Calculated properties

When Sc$_{2}$IrPdIn$_{4}$ (Amm2) is calculated with DFT (r2SCAN), the calculated energy band gap is 0.00 eV. We ran DFT (r2SCAN) on Pd$_{2}$Pt$_{2}$Sn (C2/m) (remark: metallic, and in good metals electrons carry most of the heat) and found that its ratio of bulk modulus to shear modulus is 5.38, its compressional wave velocity is 4.08 km s⁻¹, its S-wave velocity V$_{S}$ is 1.57 km s⁻¹, its average speed of sound is 1.78 km s⁻¹, its Debye temperature θ$_{D}$ is 211 K and its minimum lattice thermal conductivity κ$_{min}$ is 0.63 W/(m K).